CsO in Cmce, #64, uniaxially strained by +0.75% along [010]; r²SCAN; energy relative to the unstrained cell 0.140 meV/atom; uniaxial stress, positive in tension 0.229 GPa